DFT results

* shorted metal-ferroelectric-metal structure of Pca2_1 Hf0.5Zr0.5O2(001) with Ti-terminated TiN(111) as top and bottom electrodes, 8 cation planes thick, ordered alloy, rock-salt TiN strained to fit the film, abrupt single-domain model, polarization counted from cubic fluorite, with 1/2 O removed for each outermost cation at its top interface: TASK on r²SCAN+rVV10 geometries (remark: not checked against measurements; such voltages were far off in lab checks, mostly with the wrong sign) top-minus-bottom electron barrier asymmetry at D = 0, expressed as a voltage 0.14 V
* shorted metal-ferroelectric-metal structure of Pca2_1 Hf0.5Zr0.5O2(001) with O-terminated IrO2(100) as top and bottom electrodes, 8 cation planes thick, ordered alloy, rutile IrO2 strained to fit the film, abrupt single-domain model, polarization counted from cubic fluorite, with 1 O added for each outermost cation at its top interface: LDA on r²SCAN+rVV10 geometries (remark: not checked against measurements; carriers spilled into the film in r2SCAN+rVV10, so barriers and fields reflect a pinned band edge, not the interface; such voltages were far off in lab checks, mostly with the wrong sign) top-minus-bottom electron barrier asymmetry at D = 0, expressed as a voltage 1.73 V
* wurtzite Al0.67Sc0.33N(0001) film sandwiched between Ti-terminated TiN(111) electrodes under short-circuit conditions, 8 cation planes thick, ordered alloy with zigzag chains of the rarer cation, rock-salt TiN strained to fit the film, single domain, with Ga in place of all the outermost cations at its top interface: RPBE on r²SCAN+rVV10 geometries (remark: not checked against measurements; the electrode is strained by up to 5.6%; an interface reacted; carriers spilled into the film in r2SCAN+rVV10, so barriers and fields reflect a pinned band edge, not the interface; such voltages were far off in lab checks, mostly with the wrong sign) top-minus-bottom electron barrier asymmetry at D = 0, expressed as a voltage -1.07 V
* a shorted capacitor of polar (Pca21) ZrO2 (001) between Mo(110) electrodes, 8 cation planes thick, bcc Mo strained to fit the film, abrupt single-domain model, polarization counted from cubic fluorite, with 1/2 F added for each outermost cation at its top interface: RPBE on r²SCAN+rVV10 geometries (remark: not checked against measurements; such voltages were far off in lab checks, mostly with the wrong sign) top-minus-bottom electron barrier asymmetry at D = 0, expressed as a voltage 0.08 V
* W/o-HfO2/W stack in short circuit ((001)-oriented Pca2_1 film, (110)-oriented metal), 8 cation planes thick, bcc W strained to fit the film, abrupt single-domain model, polarization counted from cubic fluorite, with 1/2 O removed and 1/2 N added for each outermost cation at its top interface: LDA on r²SCAN+rVV10 geometries (remark: not checked against measurements; such voltages were far off in lab checks, mostly with the wrong sign) top-minus-bottom electron barrier asymmetry at D = 0, expressed as a voltage -0.38 V
* a shorted capacitor of polar (Pca21) Hf0.5Zr0.5O2 (111) between Ir(111) electrodes, 6 cation planes thick, ordered alloy, fcc Ir strained to fit the film, abrupt single-domain model, polarization counted from cubic fluorite, with 1 O removed for each outermost cation at its top interface: TASK on r²SCAN+rVV10 geometries (remark: not checked against measurements; such voltages were far off in lab checks, mostly with the wrong sign) top-minus-bottom electron barrier asymmetry at D = 0, expressed as a voltage -0.77 V
* shorted metal-ferroelectric-metal structure of Pca2_1 HfO2(001) with Ti-terminated TiN(111) as top and bottom electrodes, 8 cation planes thick, rock-salt TiN strained to fit the film, abrupt single-domain model, polarization counted from cubic fluorite, with 1 O removed for each outermost cation at its top interface: LDA on r²SCAN+rVV10 geometries (remark: not checked against measurements; electrons in the film probably pin an interface's barrier; such voltages were far off in lab checks, mostly with the wrong sign) top-minus-bottom electron barrier asymmetry at D = 0, expressed as a voltage -0.28 V
* W/o-Hf0.5Zr0.5O2/W stack in short circuit ((001)-oriented Pca2_1 film, (110)-oriented metal), 8-cation-layer ordered-alloy film, bcc-W electrodes strained to the film lattice, monodomain, sharp interfaces, P relative to cubic fluorite, top interface with 1/2 extra O per terminal cation: TASK on r²SCAN+rVV10 geometries (remark: not checked against measurements; such voltages were far off in lab checks, mostly with the wrong sign) top-minus-bottom electron barrier asymmetry at D = 0, expressed as a voltage -0.20 V
* parallel-plate capacitor of wurtzite-type Al0.67Sc0.33N(0001) with both Mo(110) plates grounded, 8 cation planes thick, ordered alloy with zigzag chains of the rarer cation, bcc Mo strained to fit the film, single domain, with Ti in place of the metal of the electrode's first plane at its top interface: r²SCAN+rVV10 (remark: not checked against measurements; an interface reacted; such voltages were far off in lab checks, mostly with the wrong sign) top-minus-bottom electron barrier asymmetry at D = 0, expressed as a voltage -0.58 V
* a shorted capacitor of polar (Pca21) HfO2 (001) between Mo(110) electrodes, 8 cation planes thick, bcc Mo strained to fit the film, abrupt single-domain model, polarization counted from cubic fluorite, with 1/2 N added for each outermost cation at its top interface: RPBE on r²SCAN+rVV10 geometries (remark: not checked against measurements; such voltages were far off in lab checks, mostly with the wrong sign) top-minus-bottom electron barrier asymmetry at D = 0, expressed as a voltage -0.21 V
* shorted metal-ferroelectric-metal structure of Pca2_1 Hf0.5Zr0.5O2(001) with O-terminated RuO2(100) as top and bottom electrodes, 8 cation planes thick, ordered alloy, rutile RuO2 strained to fit the film, abrupt single-domain model, polarization counted from cubic fluorite, with 1 O added for each outermost cation at its top interface: LDA on r²SCAN+rVV10 geometries (remark: not checked against measurements; carriers spilled into the film in r2SCAN+rVV10, so barriers and fields reflect a pinned band edge, not the interface; sensitive to spin; such voltages were far off in lab checks, mostly with the wrong sign) top-minus-bottom electron barrier asymmetry at D = 0, expressed as a voltage 1.61 V
* Mo/o-Hf0.5Zr0.5O2/Mo stack in short circuit ((001)-oriented Pca2_1 film, (110)-oriented metal), 8 cation planes thick, ordered alloy, bcc Mo strained to fit the film, abrupt single-domain model, polarization counted from cubic fluorite, with Ta in place of all the outermost cations and 1/2 O added for each outermost cation at its top interface: TASK on r²SCAN+rVV10 geometries (remark: not checked against measurements; such voltages were far off in lab checks, mostly with the wrong sign) top-minus-bottom electron barrier asymmetry at D = 0, expressed as a voltage 0.26 V
* polar orthorhombic Hf0.5Zr0.5O2(111) thin film (space group Pca2_1) with rhodium (111) top and bottom electrodes shorted together, 6 cation planes thick, ordered alloy, fcc Rh strained to fit the film, abrupt single-domain model, polarization counted from cubic fluorite, with 1 O added for each outermost cation at its top interface: RPBE on r²SCAN+rVV10 geometries (remark: not checked against measurements; such voltages were far off in lab checks, mostly with the wrong sign) top-minus-bottom electron barrier asymmetry at D = 0, expressed as a voltage 0.60 V
* parallel-plate capacitor of wurtzite-type AlN(0001) with both Pt(111) plates grounded, 8 cation planes thick, fcc Pt strained to fit the film, abrupt single-domain model, with 1/3 N removed and 1/3 O added for each outermost cation at its top interface: TASK on r²SCAN+rVV10 geometries (remark: not checked against measurements; an electrode reconstructed; such voltages were far off in lab checks, mostly with the wrong sign) top-minus-bottom electron barrier asymmetry at D = 0, expressed as a voltage -0.52 V
* polar orthorhombic Hf0.5Zr0.5O2(111) thin film (space group Pca2_1) with platinum (111) top and bottom electrodes shorted together, 6 cation planes thick, ordered alloy, fcc Pt strained to fit the film, abrupt single-domain model, polarization counted from cubic fluorite, with 1 O removed for each outermost cation at its top interface: r²SCAN+rVV10 (remark: not checked against measurements; an electrode reconstructed; such voltages were far off in lab checks, mostly with the wrong sign) top-minus-bottom electron barrier asymmetry at D = 0, expressed as a voltage -0.92 V
* metal–ferroelectric–metal stack (P4mm PbTiO3 (001) film, RuAl (001) electrodes with Ru termination, short-circuited), film 16 cation planes thick, bottom/top terminal layers TiO2/PbO, CsCl-type RuAl electrodes adopting the film's in-plane lattice parameter, abrupt, single-domain: r²SCAN+rVV10 (remark: not checked against measurements; the electrode is strained by up to 8.0%; carriers spilled into the film in r2SCAN+rVV10, so barriers and fields reflect a pinned band edge, not the interface; such voltages were far off in lab checks, mostly with the wrong sign) top-minus-bottom electron barrier asymmetry at D = 0, expressed as a voltage 0.17 V